r2SCAN + T-matrix and Boltzmann transport run on bixbyite In2O3 in Ia-3, In-site Er, In site with C2 symmetry, neutral charge state, defect concentration 1 × 10²⁰ cm⁻³ (remark: this method missed its lab check) finished: thermal conductivity (lattice part, 200 K) = 21.6 W m-1 K-1, thermal conductivity (lattice part, 400 K) = 9.36 W m-1 K-1, thermal conductivity (lattice part, 600 K) = 6.22 W m-1 K-1
PBEsol (partly with r2SCAN force constants) + T-matrix and Boltzmann transport run on 3C-SiC in F-43m, Ti_{i}, charge +4, no free-carrier scattering, 1e20 defects/cm³ (remark: the same calculation in r2SCAN missed its lab check on dopants that give free carriers; the defect's scattering is probably a little low; may not be converged in the phonon mesh; from a small supercell, whose images affect the defect strongly) finished: thermal conductivity (lattice part, 200 K) = 317 W m-1 K-1, thermal conductivity (lattice part, 400 K) = 160 W m-1 K-1, thermal conductivity (lattice part, 600 K) = 112 W m-1 K-1
HSE06 (partly with r2SCAN force constants) + T-matrix and Boltzmann transport run on corundum-type Ga2O3, P_{O}, charge -1, no free-carrier scattering, 1e20 defects/cm³, averaged over directions (remark: the same calculation in r2SCAN missed its lab check on dopants that give free carriers; the defect's scattering is probably a little low) finished: thermal conductivity (lattice part, 200 K) = 16.9 W m-1 K-1, thermal conductivity (lattice part, 400 K) = 8.79 W m-1 K-1, thermal conductivity (lattice part, 600 K) = 6.14 W m-1 K-1
r2SCAN + T-matrix and Boltzmann transport run on cubic BAs, Be_{B}, charge -1, no free-carrier scattering, 1e20 defects/cm³ (remark: this method missed its lab check on dopants that give free carriers) finished: thermal conductivity (lattice part, 200 K) = 398 W m-1 K-1, thermal conductivity (lattice part, 400 K) = 256 W m-1 K-1, thermal conductivity (lattice part, 600 K) = 192 W m-1 K-1
r2SCAN + T-matrix and Boltzmann transport run on corundum (Al2O3), Nb_{Al}, charge +2, no free-carrier scattering, 1e20 defects/cm³, averaged over directions (remark: this method missed its lab check on dopants that give free carriers; the defect's scattering is probably a little low; may not be converged in the phonon mesh) finished: thermal conductivity (lattice part, 200 K) = 45.4 W m-1 K-1, thermal conductivity (lattice part, 400 K) = 21.1 W m-1 K-1, thermal conductivity (lattice part, 600 K) = 14.5 W m-1 K-1
r2SCAN + T-matrix and Boltzmann transport run on diamond-cubic Ge in Fd-3m, interstitial Fe, charge +1, 3 unpaired electrons, no free-carrier scattering, 1e20 defects/cm³ (remark: this method missed its lab check on dopants that give free carriers; leaves out scattering by the defect's spin or reorientation; rough, as its electronic state depends on the k-points; rough, as an atom is too loosely held to be harmonic) finished: thermal conductivity (lattice part, 200 K) = 45.0 W m-1 K-1, thermal conductivity (lattice part, 400 K) = 26.6 W m-1 K-1, thermal conductivity (lattice part, 600 K) = 19.0 W m-1 K-1
r2SCAN + T-matrix and Boltzmann transport run on wurtzite ZnO in P63mc, F on O's site, charge +1, no free-carrier scattering, 1e20 defects/cm³, averaged over directions (remark: this method missed its lab check on dopants that give free carriers; the defect's scattering is probably a little low) finished: thermal conductivity (lattice part, 200 K) = 63.8 W m-1 K-1, thermal conductivity (lattice part, 400 K) = 28.9 W m-1 K-1, thermal conductivity (lattice part, 600 K) = 18.1 W m-1 K-1
r2SCAN + T-matrix and Boltzmann transport run on diamond cubic Si in Fd-3m, Sn_{Si}, neutral, 1e20 defects/cm³ (remark: this method missed its lab check) finished: thermal conductivity (lattice part, 200 K) = 106 W m-1 K-1, thermal conductivity (lattice part, 400 K) = 60.0 W m-1 K-1, thermal conductivity (lattice part, 600 K) = 42.6 W m-1 K-1